Computed values

formula, system, theory, remark, Arrhenius E_a of the reaction from the adsorbed state at 250 °C [eV], log10 of the frequency factor for reaction of the adsorbed molecule in s⁻¹ at 250 °C, log10 of the forward rate constant from the adsorbed state (s⁻¹) at 250 °C
amorphous SiO2 with 4.1 OH per nm², "reaction O-H* + Hf(OtBu)4 → O-Hf(OtBu)3* + tBuOH (Hf(OtBu)4 = tetrakis(tert-butoxo)hafnium) at a full inhibitor layer of bis(dimethylamino)dimethylsilane (bound by SiMe2(NMe2)2 + H* → SiC4H12N* + C2H7N; 2.1 per nm²), 1.45 nm² cell, gas at 10 Pa", transition-state theory on r²SCAN+rVV10, not checked against measurements; crowded by its periodic images; one patch of a glass that a learned potential made; the slab has a lower form; with estimated vibrations, 1.54, 10.8, -4.0